6-cation-layer rutile (P42/mnm) SnO₂(101) slab in vacuum, -2% in-plane biaxial strain, unpassivated by r2SCAN+rVV10 (remark: not checked against measurements) => in-plane stress along the cell's 4.65 Å edge (of the equally strained bulk crystal, positive if tensile) -6.34 GPa, in-plane stress perpendicular to the cell's 4.65 Å edge (of the equally strained bulk crystal, positive if tensile) -7.95 GPa, in-plane shear stress magnitude along the cell's 4.65 Å edge (of the equally strained bulk crystal) 0.00 GPa, surface stress along the cell's 4.65 Å edge (positive if tensile) 3.53 N/m, surface stress perpendicular to the cell's 4.65 Å edge (positive if tensile) 3.54 N/m, magnitude of the shear surface stress along the cell's 4.65 Å edge 0.00 N/m